First-principles data

the aqueous cleavage of the Si-H bond of Si(SiH3)(NH2)(OH)-H (a cluster model of silicon with nitrogen) by HF2⁻ (microsolvated by 3 extra waters, 1 mol/L etchant, associative route) was studied in ωB97M-V/SMD//B3LYP-D4 (remark: this method missed its lab check; probably overstates the barrier, as another protonated group would leave first), where its gas-phase electronic part of the Gibbs energy barrier at 25 °C equals 87.5 kJ/mol, its continuum solvation part of the Gibbs energy barrier at 25 °C equals -15.3 kJ/mol, its zero-point part of the Gibbs energy barrier at 25 °C equals -2.2 kJ/mol, its thermal enthalpy part of the Gibbs energy barrier at 25 °C equals -1.7 kJ/mol and its entropic (-TΔS) part of the Gibbs energy barrier at 25 °C equals 6.0 kJ/mol.